First-principles data

Formula	Case	Method	Remark	Impurity–vacancy binding energy with a neighboring V_W (positive values mean attraction) [eV]
Ag at an W site in a-Ru46W28N26	average over sites	RPBE on r2SCAN geometries	not checked against measurements; a learned potential made the glass; only 2 sites gave a value; sites were chosen for an easy hop of the host's atom	-0.22